With DFT (r2SCAN), we obtain for WCrZr$_{10}$ [P-1] (+1.6% biaxial strain parallel to (001), zero out-of-plane strain) a N(E) within ~0.4 eV of E$_{F}$ of 1.299 states/eV per atom, an E$_{strained}$ − E$_{unstrained}$ of 7.985 meV per atom and a mean in-plane stress (negative in compression) of 3.472 GPa.